Compound; Space group; Functional; Result
tetragonal NaAgCdGeO₄; I-4; SevenNet-l3i5 (machine-learned potential); formation energy from the elements -1.26 eV/atom
tetragonal Mn₂P; I4/mcm; WC; average DOS within approximately ±0.2 eV of the Fermi level 1.166 states/eV per atom